Formula	Symmetry	Theory	Remark	Elastic Debye temperature [K]
AlAg	No. 166	EAM (force field)	doubtful: it relaxed to a cell whose proportions differ from the given one's by over 8%	284.9